{"formula": "Fe2I2O4Sr3", "sg": "I4/mmm, #139", "xc": "HSE06", "maximum local spin moment [μ_B]": 3.739}
{"formula": "NaCrHfTe4", "sg": "Cm", "case": "spins alternating (110) planes", "xc": "r2SCAN", "maximum local spin moment [μ_B]": 3.260, "energy relative to the FM-initialized state [meV per Cr atom]": 25.04}
{"formula": "Mn2Se4Si", "sg": "I-42m, #121", "xc": "LDA", "maximum local spin moment [μ_B]": 4.314}
{"formula": "Mn5HgS4Se2", "sg": "P3m1", "xc": "HSE06", "maximum local spin moment [μ_B]": 4.561}
{"formula": "NiVO4", "sg": "C2/m", "case": "+3% uniaxial strain along [010], other dimensions held", "xc": "HSE06", "maximum local spin moment [μ_B]": 0.961}
{"formula": "potassium barium iridium oxide (K2BaIrO4)", "sg": "I-4m2, #119", "case": "-2% equibiaxial strain in (001)", "xc": "AK13", "maximum local spin moment [μ_B]": 1.742}
{"formula": "lead manganese magnesium fluoride (PbMnMgF6)", "sg": "P312, #149", "xc": "HSE06", "maximum local spin moment [μ_B]": 4.637}
{"formula": "Ni2CoGaO6", "sg": "R3", "case": "+1% biaxial strain in the (0001) plane", "xc": "PBEsol", "maximum local spin moment [μ_B]": 1.095, "total energy per atom referenced to zero strain [meV atom⁻¹]": 2.020, "mean in-plane stress σ∥ (positive = tensile) [GPa]": 3.849}